Computed values

* NaTe3 (Cmcm): r2SCAN+rVV10, for the best-conducting or the mean polarisation lowest plasmon energy for the most conductive or the average polarisation 4.63 eV
* ThZrN2I2 (Pmmn): r2SCAN+rVV10 (remark: or more) maximum directional electron effective mass 50 m₀, effective hole mass mh* along the direction of largest mass 50 m₀
* LiSnP (R-3m): DFT-r2SCAN mean atomic volume 22 Å³/atom
* KCa4(BO3)3 (Ama2): DFT-PBEsol calculated E_gap 4.7 eV
* ThCo2Si2 (I4/mmm): r2SCAN, from the optical spectrum free-carrier plasma energy 4.31 eV
* NaLiZn2Bi2 (P-3m1): DFT-r2SCAN formation energy -0.3 eV per atom
* BeThN2 (R-3m): r2SCAN+rVV10 ρ 6.84 g cm⁻³, cohesive energy (E_coh) 6.47 eV per atom; vs experimental value: BeThN2 (hexagonal): density = 9.464 g/cm³ (X-ray density)
* AgBiSCl2 (Cmcm): DFT-r2SCAN effective hole mass mh* along the direction of largest mass 3.42 m₀, separation ΔE between the top valence band and the next lower band at the hole band edge 0.49 eV, minimum energy separation to the next conduction band for states near the CBM 0.72 eV, smallest separation ΔE_min to the next band for near-edge hole states 0.39 eV, abs(Ec↑ − Ec↓) 0.00 eV, magnitude of the exchange splitting of the valence band edge 0.00 eV
* holmium ferrite perovskite, element: O: harmonic phonons (r2SCAN, with PBEsol+U's Born charges) lowest optical phonon frequency ω_opt(Γ) in r2SCAN (< 0 if imaginary) 75 cm⁻¹, ω_max(Γ) (r2SCAN, no LO-TO splitting) 630 cm⁻¹, r2SCAN minimum phonon frequency ω_min over cell-doubling modes (< 0 if imaginary) 65 cm⁻¹, r2SCAN most negative phonon frequency (0 if no imaginary modes) 0 cm⁻¹, highest r2SCAN phonon frequency 633 cm⁻¹, r²SCAN mean phonon frequency 325 cm⁻¹
* lithium triniobate (P31m): DFT-HSE06 formation energy -2.7 eV per atom
* SrZn2N2 (P-3m1), temperature: 300, grain: 50: Boltzmann equation in PET-MAD (on a structure that the potential relaxed and DFT didn't) average κL at 300 K (MLIP, BTE) 8.70 W/m·K, maximum directional lattice thermal conductivity κ_lat at T = 300 K (BTE with MLIP force constants) 9.10 W/m·K, lattice thermal conductivity along the least conductive direction at 300 K (BTE, machine-learned potential) 8.60 W/m·K, κL anisotropy (max/min) at 300 K from the phonon BTE with an ML potential 1.07, direction-averaged LTC in the isotopically pure limit at 300 K (MLP-based phonon BTE) 9.00 W/m·K, average phonon linewidth-to-frequency ratio at 300 K from the Boltzmann transport equation with a machine-learned interatomic potential 3.0 %
* Zr2N2ICl (P2/m): r2SCAN+rVV10 conduction-band density of states effective mass 1.97 m₀, electron effective mass in the lightest direction 0.54 m₀, maximum directional electron effective mass 14.64 m₀, CB to CB+1 separation ΔE at the CBM k-point 1.23 eV, hole DOS mass 2.94 m₀, smallest principal effective mass of holes 0.77 m₀
* SrPtBi (Pnma): r2SCAN+rVV10, for the best-conducting or the mean polarisation lowest plasmon energy for the most conductive or the average polarisation 12.09 eV
* PdTl (P6/mmm), wavelength: 633, thickness: 10: PBEsol, from the optical spectrum free-carrier plasma energy 5.27 eV
* K2TaNbO6 (Cm): r2SCAN+rVV10 ρ 5.84 g cm⁻³, decomposition energy (negative if stable) 1 meV/atom, cohesive energy (E_coh) 6.31 eV per atom
* Nb2Sb2S4F (R-3m): r2SCAN, from the optical spectrum free-carrier plasma energy 4.62 eV
* CsZnSiTe3 (C2/m): r2SCAN+rVV10 calculated min. direct gap 1.53 eV
* Tl3Cu2Se3 (P4mm): isotropic Eliashberg theory in PBEsol isotropic Migdal–Eliashberg critical temperature 0.0 K
* Ba6N3H2I (P-3m1): r2SCAN+rVV10 formation energy -0.9 eV per atom
* AgSbI4 (Cmcm): r2SCAN+rVV10 formation energy -0.3 eV per atom
* Na2LiAs (P63/mmc): DFT-r2SCAN ρ 2.47 g cm⁻³, decomposition energy (negative if stable) -4 meV/atom, cohesive energy (E_coh) 2.30 eV per atom
* LiCe2HO3 (Immm): DFT-r2SCAN (remark: the magnetic order is undecided) highest magnetic moment on any atom 0.89 Bohr magnetons, magnetic polarization J 0.00 T, ferromagnetic stabilization energy relative to the lowest competing magnetic order 0.0 meV per magnetic atom
* BaAgPb (P-6m2): DFT-r2SCAN mean atomic volume 32 Å³/atom
* Li2PdAu (P4/mmm): DFT-r2SCAN mean atomic volume 14 Å³/atom
* Cs4W3Mo3O20 (C2): DFT-r2SCAN mean atomic volume 20 Å³/atom
* YAlO3 (R-3c): DFT-HSE06 calculated min. direct gap 6.80 eV
* CsCaCoH6 (F-43m): DFT-r2SCAN formation energy -0.3 eV per atom
* Cs3BaF5 (Amm2): DFT-r2SCAN mean atomic volume 26 Å³/atom
* Hg3I (I4/mmm): r2SCAN+rVV10, for the best-conducting or the mean polarisation (remark: above a zero of ε1 at 0.75 eV that is too damped to count) lowest plasmon energy for the most conductive or the average polarisation 10.70 eV
* AgBrCl (P-1), wavelength: 633, thickness: 10: DFT-r2SCAN lowest principal plasma energy 0.39 eV, transparency bandwidth above the lowest plasmon energy 0.58 eV, reflectance R at λ = 633 nm 33 %, plasmonic FOM (−Re ε/Im ε) at 633 nm 0.21, CIELAB lightness 66, a* (CIE 1976 L*a*b*) -5
* lithium zinc vanadate (Pc): DFT-r2SCAN formation energy -2.3 eV per atom
* SrZnSiSe4 (Ama2): DFT-r2SCAN ρ 4.44 g cm⁻³, decomposition energy (negative if stable) -8 meV/atom, cohesive energy (E_coh) 3.75 eV per atom; vs experimental value: SrZnSiSe4 (orthorhombic): density = 4.503 g/cm³ (calculated from X-ray cell)